Within DFT (PBE), rhombohedral Al4C3 is found to have a conduction-band effective mass of 0.35 m_e. 6H-SiC (P63mc) (+1.6% biaxial strain in the (0001) plane, other dimensions held) was studied in GFN1-xTB (tight binding), where its conduction-band effective mass equals 0.62 m_e. Experimentally, unstrained SiC (6H, P63mc) has an electron mass of 0.69 m_e. Within DFT-LDA, orthorhombic GeO4Ti (Pmn2_1) is found to have a conduction-band effective mass of 0.63 m_e. Within LDA (VWN), CdSnS2 (R3m) (remark: doubtful) is found to have a conduction-band effective mass of 0.76 m_e. orthorhombic Ca3O9Sn2Zr (Cmmm) (lattice fixed to that of Pb3ZrSn2O9) was studied in DFT (PBEsol), where its conduction-band effective mass equals 0.29 m_e. monoclinic Ca2MoO8W (C2) was studied in GLLB-SC (remark: doubtful), where its conduction-band effective mass equals 7.23 m_e. Within DFT-LDA, trigonal Ge2S5SbSc (P3m1) (remark: doubtful) is found to have a conduction-band effective mass of 0.72 m_e. Within DFT (PBE), monoclinic N4PbSi2 (P2_1/m) is found to have a conduction-band effective mass of 0.43 m_e. Within DFT (PBEsol), cubic CsPbBr3 (Pm-3m) (-2.4% uniaxial strain along [110]) is found to have a conduction-band effective mass of 0.19 m_e. monoclinic CO6Si2 (C2) was studied in PBEsol+D3(BJ), where its conduction-band effective mass equals 0.60 m_e. orthorhombic GeO6Ti2 (C222) was studied in DFT (PBE) (remark: doubtful), where its conduction-band effective mass equals 1.58 m_e. Within DFT-LDA, orthorhombic Ag3PS4 (Pmn2_1) (+3.6% (001) biaxial strain) is found to have a conduction-band effective mass of 0.22 m_e. monoclinic O2Si (C2/c) (-2.25% (001) biaxial strain) was studied in DFT (PBE), where its conduction-band effective mass equals 0.53 m_e. Measurements on O2Si (amorphous) find an electron mass of 0.5 m_e (film, tunnelling effective mass, thermally grown thin oxide, Fowler-Nordheim tunnelling). orthorhombic Al2AsO8Sb (P222) was studied in PBE+D3(BJ), where its conduction-band effective mass equals 0.50 m_e. orthorhombic GeO4Sn (Pmn2_1) was studied in DFT (PBE), where its conduction-band effective mass equals 0.18 m_e. rhombohedral PbSSeZn (R3m) was studied in vdW-DF-cx, where its conduction-band effective mass equals 0.49 m_e. Within DFT (PBE), tetragonal O6PbSrTi2 (P4mm) is found to have a conduction-band effective mass of 0.70 m_e. Within DFT (PBE), rhombohedral MgO3Sn (R3m) is found to have a conduction-band effective mass of 0.19 m_e. Within DFT-LDA, orthorhombic Br2Cd3Cl2F2 (Fmmm) (+1% uniaxial deformation along [001]) is found to have a conduction-band effective mass of 0.28 m_e. h-BN (P63/mmc) (at 1.5 GPa) was studied in WC, where its conduction-band effective mass equals 0.47 m_e. monoclinic AgAuK4P2 (Cm) was studied in DFT (PBE), where its conduction-band effective mass equals 0.29 m_e. trigonal Bi3GeSbSe7 (P3m1) was studied in r²SCAN+rVV10, where its conduction-band effective mass equals 0.16 m_e. Within GLLB-SC, monoclinic Ge4SSe2Te (Pm) (+1.5% uniaxial deformation along [010]) is found to have a conduction-band effective mass of 0.30 m_e. Within PBEsol+U+D3, LiAlO2 (R-3m) is found to have a conduction-band effective mass of 0.47 m_e. Within DFT (PBE), orthorhombic GePbSTe (Pmmn) (remark: doubtful) is found to have a conduction-band effective mass of 0.15 m_e. Within DFT (PBEsol), hexagonal C2SiZr (P6_3mc) is found to have a conduction-band effective mass of 0.45 m_e. GaSc5N6 (Amm2) was studied in DFT (PBEsol), where its conduction-band effective mass equals 0.47 m_e. Within DFT (PBEsol), tetragonal AlLa2O6Sc (P4/mmm) is found to have a conduction-band effective mass of 0.55 m_e. tetragonal GaN4ScY2 (P4mm) was studied in DFT (PBE), where its conduction-band effective mass equals 0.21 m_e. Within DFT (PBE), InAl3P4 (P3m1) is found to have a conduction-band effective mass of 0.39 m_e. monoclinic GeSi2 (C2/m) was studied in DFT-LDA (remark: doubtful), where its conduction-band effective mass equals 0.27 m_e. trigonal Mo2Se3Te (P3m1) (+2.4% (0001) biaxial strain) was studied in DFT (PBE), where its conduction-band effective mass equals 0.70 m_e.